gas-phase reaction [GaMe]2 → 2 GaMe | r2SCAN-D4//PBE0-D3(BJ) | 298 K dissociation enthalpy 50.3 kJ/mol
gas-phase reaction [HfH4]2 → 2 HfH4 | ωB97M-V//PBE0-D3(BJ) (remark: not checked against measurements) | 298 K dissociation enthalpy 153.2 kJ/mol | Gibbs energy change on reaction at 298 K and 1 bar 115 kJ/mol | Gibbs energy change on reaction at 500 K and 1 bar 89 kJ/mol | Gibbs energy change on reaction at 700 K and 1 bar 64 kJ/mol